DFT results

We ran MACE-MPA-0 (machine-learned potential) on monoclinic BiSbTe3 in C2/m (remark: doubtful: it includes the strain energy of another functional's geometry) and found that its ΔHf is -0.13 eV/atom.
We ran MACE-MPA-0 (machine-learned potential) on orthorhombic Hf3NbO8 (hafnium niobium oxide) in Pmm2 and found that its lowest ω_opt(Γ) (< 0 if imaginary) is 58.35 1/cm.
When rhombohedral La2ScAlO6 (lanthanum scandium aluminum oxide) in R-3 is calculated with PBE, the lattice parameter a is 5.617 Å, the unit-cell edge length c is 13.54 Å, the calculated density is 6.002 g/cm³, the average nearest-neighbor distance is 2.048 Å, the shortest center-to-vertex distance in the O coordination polyhedron is 1.936 Å and the longest O–neighbour distance in the first coordination sphere is 2.091 Å.
When trigonal AgGaOS in P3m1 is calculated with MACE-MPA-0 (machine-learned potential), the lowest ω_opt(Γ) (< 0 if imaginary) is -25.13 1/cm.
We ran PET-OMAD-S (machine-learned potential) on Mg4GaSb in R-3m and found that its average volume per atom is 23.9 Å^3/atom.
When Ba3HfTi2O9 in P4mm is calculated with PBE, the lattice parameter a is 4.096 Å, the unit-cell edge length c is 12.33 Å, the calculated density is 6.666 g/cm³ and the average nearest-neighbor distance is 2.166 Å.
We ran PBE on rhombohedral Hf2Ta2NbC5 (hafnium tantalum niobium carbide) in R-3m (biaxially strained by +2% in the (0001) plane) and found that its calculated VBM–CBM gap is 0.00 eV.
When a sheet of CdTiCl6 (cadmium titanium chloride) (isotropic in-plane strain of +2.4%) is calculated with PBE, the EA is 5.97 eV.